First-principles data

According to r²SCAN, SiGe₂N₄ [No. 11] (+1.5% equibiaxial strain in (001)) has a lattice constant a of 7.995 Å, a lattice constant b of 3.065 Å, a lattice constant c of 7.865 Å, a density of 4.575 g/cm³, a mean distance to the nearest neighbour of 1.783 Å and a shortest distance from N to its first shell of neighbours of 1.727 Å.